DFT (r2SCAN) gives a neutral Ni vacancy (next to 4 Ni and 8 Pt) in NiPt in C2/m (32-atom cell) an electronic DOS in a window of about ±0.4 eV centered on the Fermi energy of 1.042 states/eV per atom, a spin polarization around the Fermi energy of -48.32 %, a total magnetic moment per cell of 18.11 μ_B and a maximum spin magnetic moment on a single atom of 1.058 μ_B.

hybrid DFT (HSE06) predicts that the (001) surface of In2Zr in No. 141 (film thickness 13.6 Å) has an electron work function of 3.83 eV.

r²SCAN+rVV10 predicts that the (010) surface of Fe3Cr5 in No. 65 (film thickness 7.9 Å) (remark: doubtful: the reference from which the result counts may be unsound) has a surface formation energy of 2.99 J m⁻².

DFT (LDA) gives the (100) surface of In3Al2AsSb4 in C2 (14.9 Å film) (remark: doubtful: it includes the strain energy of another functional's geometry) a surface formation energy of 0.77 J m⁻².

DFT (PBEsol) gives a neutral Pd antisite on the Al site in Al2Pd5 in No. 2 (28-atom cell, Al-rich growth conditions) an E_f of 3.01 eV.

hybrid DFT (HSE06) predicts that a Hf-for-Sc substitution in Al9Sc2Mg in No. 123 (1 out of 8) has a substitution energy E_sub of 0.26 eV.

DFT (PBEsol) predicts that Sb substituting for Nb in A15 Nb3Sn in Pm-3n (1 in 24) has an electronic DOS in a window of about ±0.4 eV centered on the Fermi energy of 0.932 states/eV per atom.

hybrid DFT (HSE06) predicts that the (11-20) surface of Al5PSb4 in R3m (4.3 Å film) has a calculated E_g (direct) of 2.319 eV.

MACE-MPA-0 (machine-learned potential) gives Lu substituting for Au in A15 Ta3Au in Pm-3n (1 in 8) a substitution energy E_sub of 1.70 eV.

DFT (PBEsol) gives NiFe2Hf3 in No. 123 an electronic DOS in a window of about ±0.4 eV centered on the Fermi energy of 0.785 states/eV per atom.

SevenNet-0 (machine-learned potential) gives Si substituting for N in Sr3NBi in Pm-3m (1 in 7) a substitution energy E_sub of 2.28 eV.

rVV10 gives the neutral Sn self-interstitial in SnHf2Se5Te in No. 8 (27-atom simulation cell, with respect to the elemental phases) an E_f of -0.14 eV.

DFT (PBEsol) predicts that Ru6MnV5 in No. 65 (remark: not the ground state; without LO-TO splitting) has a highest Γ-point phonon frequency of 285 1/cm.

DFT (PBEsol) gives MoW4Nb in No. 156 a lowest optical phonon frequency at Γ (imaginary shown as negative) of 153.5 1/cm.

hybrid DFT (HSE06) gives TiGeO4 in Cm a length of lattice vector a of 11.82 angstrom, a unit-cell edge length b of 3.656 angstrom and a c-axis length of 6.545 angstrom.

DFT (PBEsol) predicts that NiMoTi2 in No. 123 has an electronic DOS in a window of about ±0.4 eV centered on the Fermi energy of 0.914 states/eV per atom.